Calculated properties

Task: estimate the r²SCAN on HSE06 geometries result for the Zn_Al-Zn_Al associate in alpha-alumina [R-3c] (charge +1, spin 3/2, about C1 symmetry, nucleus: Zn with 6 O at 1.92 to 2.08 Å, part of the defect, 1.99 Å from the atom with the most spin) (remark: the ground state is unsure).
Answer: C_Q(⁶⁷Zn) -13.4 MHz and net spin within the atom's Voronoi cell 0.170 electrons